When an isolated slab with 8 metal-atom layers built from bulk P42/nmc HfO₂ in the (100) orientation (HCl adsorbed on both surfaces at 3 per 37 Å² each, indexed to lattice parameters 3.6, 3.6 and 5.2 Å) is calculated with r²SCAN+rVV10 (remark: not checked against measurements), the mean Bader charge of OH3 bound to no cations (at the surface) is 0.74 e.